First-principles data

At the r²SCAN+rVV10 level, indium(I) chloride (001) (space group P4/nmm, no. 129) shows a VBM depth below vacuum of 5.32 eV.
At the r²SCAN level, Cu2HfSi2 (space group Cmcm, no. 63) shows a total magnetic moment per atom of 0.00 μ_B/atom.
According to r²SCAN, Th2As3Se (space group P4/nmm, no. 129) has a mass per unit volume of 8.73 g/cm³, an E_coh per atom of 5.28 eV per atom and a DOS(E_F) of 0.314 per eV per atom.
At the vdW-DF3-opt2 level, LaThI6 (space group R3) shows a calculated electronic band gap of 0.00 eV.
At the r²SCAN level, Ir2Rh4P (space group P4/mmm, no. 123) (remark: the magnetic order is undecided) shows a total magnetic moment per atom of 0.14 μ_B/atom.
According to r²SCAN+rVV10, perovskite KMgF3 (space group Pm-3m) has a total magnetic moment per atom of 0.00 μ_B/atom.
According to HSE (25% exact exchange, 33% in cubic BN) defect energies in mass action, synthetic diamond (C) grown at 1700 °C and containing boron impurities at 10^20.03 per cm³ has a base-10 logarithm of the hole concentration per cm³ of 18.85, a common logarithm of the solubility per cubic centimeter of 19.82 and a supersaturation of the dopant of 0.159 eV.
At the RPBE level, ZnPtSc (210) (space group Pnma, no. 62) shows a dissociative adsorption barrier of gas-phase H2 (RPBE) of 0.35 eV, a RPBE transition-state energy for H2 dissociation of 0.35 eV and a DFT-RPBE energy of side-by-side H2 dissociation products of -0.19 eV.